anti-Ruddlesden–Popper Ca₄As₂O (space group I4/mmm, No. 139) was studied in GGA-PBEsol, where its average volume per atom equals 22.2 Å^3/atom.

Mn2NiCuSb2 (space group P-4m2) was studied in GGA-PBEsol, where its formation energy from the elements equals -0.02 eV per atom.

Within GGA-PBEsol, Fe₂NiPtB₄ (space group Pm, No. 6) (1/1 SL) is found to have a total magnetic moment per atom of 0.04 μ_B/atom.

CuTaO3 (space group R-3c) was studied in GGA-PBEsol, where its average volume per atom equals 10.9 Å^3/atom.

CdB (space group P6₃/mmc, No. 194) was studied in r2SCAN meta-GGA (remark: doubtful), where its density of states within about 0.4 eV of the Fermi energy equals 0.262 states/eV per atom.

Experimentally, Sb (amorphous) has a band gap of 0.1 eV. rhombohedral Sb (space group R-3m) was studied in r2SCAN meta-GGA, where its calculated band-gap energy equals 0.00 eV.

Within AM05, Cd₂ZnHgS₂Se₂ (space group P3m1, No. 156) (3/3 SL) is found to have a formation energy from the elements of -0.50 eV per atom.

HfZrCN (space group P3m1, No. 156) (1/1 SL) was studied in GGA-PBE, where its average volume per atom equals 12.4 Å^3/atom.

In₂GaAlSb₄ (space group P4̄m2, No. 115) was studied in r2SCAN meta-GGA, where its formation energy from the elements equals -0.23 eV per atom.

Within MACE-MPA-0 (machine-learned potential), In₂Ga₂P₂SbAs (space group Pmm2, No. 25) (1/1 SL) is found to have a VRH shear modulus G of 26.34 GPa, a Young's modulus E in the Hill approximation of 68.68 GPa, a Hill-averaged Poisson ratio of 0.304, an estimated Vickers hardness (empirical correlation) of 3.978 GPa, a longitudinal wave velocity of the polycrystalline aggregate of 4.361 km s⁻¹ and an aggregate shear-wave velocity V_S of 2.316 km s⁻¹.

InGaSeS (space group P2₁, No. 4) (2/2 SL) was studied in PET-OMAD-S (machine-learned potential), where its formation energy from the elements equals -0.50 eV per atom.

Within HSE03, a two-dimensional (2D) nanosheet of InS (180°-twisted bilayer with S in the hollow position) is found to have a calculated minimum direct band gap of 2.072 eV.